Sc₂AuZn₂ (space group I4mm, no. 107) | r2SCAN | interband ε2 (3 eV) 16 | interband ε2 (5 eV) 7.5
inverse spinel CoGa₂O₄ (space group Imma, no. 74) | r2SCAN+U | volume 10.3 Å³/atom
La₄Rh₈P₉ (space group Cmcm, no. 63) | r2SCAN | resistivity times mean free path along worst axis 84.4 ×10⁻¹⁶ Ω m²
CaLaMg10 (space group Pmmm) | r2SCAN | nearest neighbours (Mg–Mg) 2.98 Å | nearest neighbours (Ca–Mg) 3.48 Å | nearest neighbours (La–Mg) 3.52 Å
Ba₃In₂PuO₉ (space group P3̄m1, no. 164) | r2SCAN shifted to the HSE06 gap | calculated onset above band gap 0.15 eV | onset of direct absorption at 10 per μm 3.83 eV | direct absorption at 589 nm 0.00 per μm | efficiency of an ideal solar cell 0.5 μm thick by direct absorption 5.7 %
Mn8O21 (space group P-1) | r2SCAN+U | nearest neighbours (Mn–O) 1.55 Å
KLaS₂ (space group R3̄m, no. 166) | r2SCAN+rVV10 | hole mass (in the ab plane) 1.4 m_e | hole mass (along c) 4.0 m_e
Au₇Sn₂Ge₂ (space group C2/m, no. 12) | r2SCAN | states at the Fermi level per eV per atom of its element (Au 5d) 0.11 | states at the Fermi level per eV per atom of its element (Sn 5s) 0.13 | states at the Fermi level per eV per atom of its element (Sn 5p) 0.49 | states at the Fermi level per eV per atom of its element (Ge 4s) 0.076 | states at the Fermi level per eV per atom of its element (Ge 4p) 0.46
Co₅Zn (space group P6̄2m, no. 189) | r2SCAN | energy of formation 0.04 eV/atom
Rb3Na2TlBi2 (space group P3m1) | HSE06 | calculated band gap 0.75 eV
Ti₂FePdCu₂Al₂ (space group P4̄m2, no. 115) | r2SCAN | net moment 0.00 μB/atom
Y2Pt4AgGa3 (space group P-4m2) | r2SCAN | shear modulus 27.4 GPa | Young's modulus 77.0 GPa | Poisson ratio 0.41 | density 11.4 g/cm³ | hydrostatic bulk modulus 136 GPa | universal anisotropy index 1.5
CaLa₃C (space group P2₁/c, no. 14) | r2SCAN | states at the Fermi level per eV per atom of its element (Ca 3d) 0.38 | states at the Fermi level per eV per atom of its element (La 5d) 0.64 | states at the Fermi level per eV per atom of its element (La 4f) 0.060 | states at the Fermi level per eV per atom of its element (C 2p) 0.17
KHg₂VBr₈ (space group P1̄, no. 2) | r2SCAN+rVV10 | hole mass (at 20° from [101]) 4.4 m_e | hole mass (at 11° from the normal to the ac plane) 6.9 m_e | hole mass (at 9° from [10−1]) 19 m_e
GdScSi (space group I4/mmm, no. 139) | r2SCAN | states at the Fermi level per eV per atom of its element (Gd 5d) 0.43 | states at the Fermi level per eV per atom of its element (Gd 4f) 0.005 | states at the Fermi level per eV per atom of its element (Sc 3d) 0.71 | states at the Fermi level per eV per atom of its element (Si 3p) 0.094
YPd₄Al₃ (space group R3̄m, no. 166) | r2SCAN | shear modulus 52.9 GPa | Young's modulus 139 GPa | Poisson ratio 0.31 | density 7.41 g/cm³ | hydrostatic bulk modulus 117 GPa | universal anisotropy index 0.42
HfTi₂Al₃ (space group Cmmm, no. 65) | r2SCAN | sizes of spin moments (with spin-orbit coupling, Ti) 0.49 μB
Pt₂TiSn (space group Cmcm, no. 63) | r2SCAN | unscreened plasma energy of free electrons 3.84 eV | least unscreened plasma energy over polarisations 3.14 eV | lowest plasmon 12.52 eV | sunlight absorbed by an opaque piece 44 % | daylight through a 10 nm film 20 % | width of hyperbolic range 0.00 eV
YRu2 (space group P63/mmc) | r2SCAN | colour CIELAB (L*) 84 | colour CIELAB (a*) 1 | colour CIELAB (b*) 3 | colour CIELAB (C*) 3
Li₆CdI₈ (space group Fm3̄m, no. 225) | r2SCAN+rVV10 | mean Bader basin volume (Li) 4.2 Å³ | mean Bader basin volume (Cd) 18.3 Å³ | mean Bader basin volume (I) 48.0 Å³
Ca10(PO4)6Te (space group P-3) | r2SCAN shifted to the HSE06 gap | onset of direct absorption at 1 per μm 5.26 eV | calculated onset above band gap 0.62 eV | onset of direct absorption at 10 per μm 5.34 eV | direct absorption at 589 nm 0.00 per μm | efficiency of an ideal solar cell 0.5 μm thick by direct absorption 0.0 %
Mn₃Ga₂Br₈ (space group C2/m, no. 12) | HSE06 | sizes of the largest moments within atomic spheres (Mn) 4.55 μB
YCu₂Ge₂ (space group P4/nmm, no. 129) | r2SCAN | states at the Fermi level per eV per atom of its element (Y 4d) 0.52 | states at the Fermi level per eV per atom of its element (Cu 3d) 0.14 | states at the Fermi level per eV per atom of its element (Ge 4s) 0.050 | states at the Fermi level per eV per atom of its element (Ge 4p) 0.37
Ba2Pd6AgSb (space group C2/m) | r2SCAN | states at the Fermi level per eV per atom of its element (Ba 5d) 0.19 | states at the Fermi level per eV per atom of its element (Pd 4d) 0.23 | states at the Fermi level per eV per atom of its element (Ag 4d) 0.053 | states at the Fermi level per eV per atom of its element (Sb 5s) 0.040 | states at the Fermi level per eV per atom of its element (Sb 5p) 0.68